Simulation summary

formula & symmetry & system & functional & remark & impurity–vacancy binding energy (positive if attractive) [eV] \\
\hline
hexagonal vanadium aluminum carbide (V2AlC) & P6_3/mmc & Mg diffusion by exchange with a vacancy, substituting for Al, as a complex with a vacant Al site & PBEsol on r2SCAN geometries & not checked against measurements & -0.04 \\
Ni3Si & Pm-3m & Fe migration by the vacancy mechanism, on Ni's site, paired with a vacancy of Ni & RPBE on r2SCAN geometries & not checked against measurements & 0.01 \\
hexagonal tantalum mononitride (TaN) & P-6m2 & Pt diffusion by exchange with a vacancy, substituting for N, as a complex with a vacant N site & optB86b-vdW on r2SCAN geometries & not checked against measurements; the host rearranges differently round the pair and the lone vacancy & 1.08 \\
IrO2 & P42/mnm & Sc migration by the vacancy mechanism, on Ir's site, paired with a vacancy of Ir & PBEsol on r2SCAN geometries & not checked against measurements & 0.02 \\
hexagonal zirconium diboride (ZrB2) & P6/mmm & Ca diffusion by exchange with a vacancy, substituting for Zr, as a complex with a vacant Zr site & r2SCAN & not checked against measurements; may not be converged with the cell's size & -0.36 \\
cubic platinum dialuminide (PtAl2) & Fm-3m & Fe diffusion by exchange with a vacancy, substituting for Al, as a complex with a vacant Al site & r2SCAN & not checked against measurements & -0.01 \\
tetragonal N3Nb4 & I4/mmm & Na diffusion by exchange with a vacancy, substituting for Nb, as a complex with a vacant Nb site & RPBE on r2SCAN geometries & not checked against measurements & -0.01 \\
cubic rhodium aluminide (RhAl) & Pm-3m & Ag diffusion by exchange with a vacancy, substituting for Rh, as a complex with a vacant Rh site & r2SCAN & not checked against measurements & 0.16 \\